PBEsol gives layered hexagonal (held flat) AlN with Zn on 16.7% of the cation sites and Hf on 16.7% of the cation sites (clamped to the wurtzite phase's (0001) plane at -1% biaxial strain, one quasi-random Al32Zn8Hf8N48 cell) (remark: not checked against measurements) an a-axis length of 3.187 Å and a unit-cell parameter c of 4.668 Å.
PBEsol predicts that HfO2 (polar orthorhombic, No. 29) doped with Ca and Ta on 6.25% and 12.5% of the cation sites respectively (stress-free, one quasi-random Hf26Ta4Ca2O64 cell) (remark: not checked against measurements) has an a-axis length of 5.234 Å, a lattice parameter b of 5.016 Å and a unit-cell parameter c of 5.051 Å.
r²SCAN predicts that wurtzite ZnO:Sc with 12.5% cation-site substitution and 6.25% of cation sites vacant for charge compensation (stress-free, one quasi-random Zn39Sc6O48 cell) has an a-axis length of 3.286 Å and a unit-cell parameter c of 5.118 Å.
PBEsol gives polar o-Hf0.5Zr0.5O2 co-doped with cation-site La (3.12%) and anion-site H (1.56%) (stress-free, one quasi-random Zr16Hf15LaO63H cell) (remark: not checked against measurements) an a-axis length of 5.253 Å, a lattice parameter b of 5.052 Å and a unit-cell parameter c of 5.075 Å.
LDA predicts that perovskite BaZrO3 with 2 Ta for Zr and 1 Ba vacancy in 8 formula units (lowest arrangement found, stress-free, space group R-3m, pseudocubic axes a ≤ b ≤ c) (remark: not checked against measurements) has a unit-cell dimension a of 4.108 Å, a b of 4.108 Å, a c-axis length of 4.108 Å, a unit-cell volume per formula unit (V/Z) of 69.34 Å3, an average bond angle at the anions bridging octahedra of 174.6 deg and a largest cell-angle deviation Δθ_max from 90° of 0.2 deg.
r2SCAN+rVV10 gives perovskite (BaTiO3)_8 containing 1 substitutional Cd at Ba positions (stress-free, space group Cm, pseudocubic axes a ≤ b ≤ c) (remark: not checked against measurements; functionals give different space groups) a unit-cell dimension a of 3.950 Å, a b of 3.950 Å, a c-axis length of 4.076 Å, a unit-cell volume per formula unit (V/Z) of 63.58 Å3, an average bond angle at the anions bridging octahedra of 171.9 deg and a largest cell-angle deviation Δθ_max from 90° of 0.2 deg.
PBEsol gives Hf0.5Zr0.5O2 (polar orthorhombic, No. 29) doped with Sr and Ta on 6.25% and 12.5% of the cation sites respectively (stress-free, one quasi-random Hf13Zr13Ta4Sr2O64 cell) (remark: not checked against measurements) an a-axis length of 5.255 Å, a lattice parameter b of 5.046 Å and a unit-cell parameter c of 5.098 Å.
r2SCAN+rVV10 predicts that a (110) superlattice of perovskite BaTiO3 and BaSnO3 (3 and 1 cation planes in turn, stress-free, space group Pmm2, pseudocubic axes a ≤ b) (remark: not checked against measurements) has a unit-cell dimension a of 4.002 Å, a b of 4.002 Å, a c-axis length of 4.101 Å, a unit-cell volume per formula unit (V/Z) of 65.67 Å3 and an average bond angle at the anions bridging octahedra of 175.2 deg.
PBEsol predicts that In-doped rocksalt ZnO with In on 12.5% of cation sites and charge-compensating cation vacancies on 6.25% (stress-free, one quasi-random Zn39In6O48 cell) (remark: not checked against measurements) has an a-axis length of 4.319 Å.
r2SCAN+rVV10 gives AlN with dual cation substitution by Ca (12.5%) and Sn (12.5%) in the layered-hexagonal (h-BN-type) phase, layers held planar (stress-free, one quasi-random Al36Ca6Sn6N48 cell) (remark: not checked against measurements) an a-axis length of 3.418 Å and a unit-cell parameter c of 4.369 Å.
PBEsol gives a (110) superlattice of perovskite SrTiO3 and SrSnO3 (1 and 1 cation planes in turn, stress-free, space group P21, pseudocubic axes a ≤ b) (remark: not checked against measurements) a unit-cell dimension a of 3.960 Å, a b of 3.962 Å, a c-axis length of 4.006 Å, a unit-cell volume per formula unit (V/Z) of 62.85 Å3, an average bond angle at the anions bridging octahedra of 161.9 deg and a largest cell-angle deviation Δθ_max from 90° of 0.2 deg.
r2SCAN+rVV10 gives Zr-doped rocksalt ZnO with Zr on 4.17% of cation sites and charge-compensating cation vacancies on 4.17% (stress-free, one quasi-random Zn44Zr2O48 cell) (remark: not checked against measurements) an a-axis length of 4.264 Å.